formula	space group	case	functional	remark	E$_{vac}$ − E$_F$ [eV]
Sc$_2$CuGa$_3$	P3m1, trigonal	(11$\bar{2}$0) face, 10.5 Å film	r2SCAN+D3(BJ)-ATM	-	4.27
ZrMo$_2$SiC$_4$	P3m1, trigonal	(11$\bar{2}$0) face, 8.5 Å film	DFT (PBEsol)	-	4.08
ZrSnS2Te2	-	Sb substituting for S (next to 2 Sn and 1 Zr) in a sheet, 1 in 12	SOGGA	doubtful	5.25
TiVMo$_2$N$_4$	P$\bar{6}$m2, hexagonal	(11$\bar{2}$0) face, 7.0 Å film	r2SCAN meta-GGA	-	3.88
Sc2ZrAl5	I4/mmm	(100) surface, 8.2 Å film	r2SCAN+D3(BJ)-ATM+SOC	-	3.85
IrPdSi$_2$	P2$_1$/m, monoclinic	(010) face, 7.0 Å film	HSE06 hybrid DFT	-	4.78
Hf$_2$ZnIn	P4/mmm, tetragonal	(110) face, 4.3 Å film	HISS	-	3.72
Sc$_2$HfPd$_3$Ge$_3$	Amm2, orthorhombic	(010) face, 5.8 Å film	r2SCAN+D3(BJ)	-	3.54
La$_2$SnO	-	slab model of the (001) surface, about 9 Å thick (on the ordered crystal's own axes), with Pr for the outermost La	r2SCAN meta-GGA	-	3.45
BaPtNiAl$_5$	Imm2, orthorhombic	(010) face, 14.4 Å film	SOGGA	-	3.38
MgZrPtPd	F$\bar{4}$3m, cubic	(110) face, 6.9 Å film	DFT (PBEsol)	-	4.11
Au2Ag6Sb	-	(010) film, about 13 Å thick (on the ordered crystal's own axes)	r2SCAN meta-GGA	-	4.12
Hf$_2$InC	R3m, rhombohedral	(11$\bar{2}$0) face, 6.6 Å film	r2SCAN+SOC	-	3.51
D022 MoNi$_3$	-	(100) face, 5.3 Å film	DFT (PBEsol)	-	4.80
Au$_2$In	-	slab model of the (101) surface, about 9 Å thick	DFT (PBEsol)	-	4.65
Y$_2$Pd$_6$B	R$\bar{3}$m, rhombohedral	(0001) face, 13.9 Å film	r2SCAN meta-GGA	-	4.31